Computed values

Cs-Cu-Bi compound Cs$_{5}$CuBi$_{2}$ (R$\bar{3}$m), (11$\bar{2}$0) slab, 12.9 Å film
functional: GGA-PBEsol
EA: 1.8 eV